With r2SCAN meta-GGA, we obtain for RuInNi2O6 (R3, no. 146) a mean atomic volume of 10.6 Å^3/atom.

Calculations on Fe2MnGe (P4/mmm) with r2SCAN meta-GGA yield an E_f of -0.09 eV atom⁻¹.

Calculations on TaBa3F11 (Cm, no. 8) with a learned potential, on a structure that the potential relaxed and DFT didn't yield a volume of the MLFF-optimized structure without DFT optimization of 15.25 Å^3/atom, a formation energy from a machine-learning potential on its own relaxed structure without DFT relaxation of -3.850 eV atom⁻¹ and an energy relative to competing phases from a machine-learning potential, on a geometry optimized with the potential but not with DFT of 92 meV per atom.

Calculations on the (11-26) surface of MgLa2SiO6 (R-3, no. 148) with r2SCAN meta-GGA yield a specific surface energy of 1.42 J m⁻².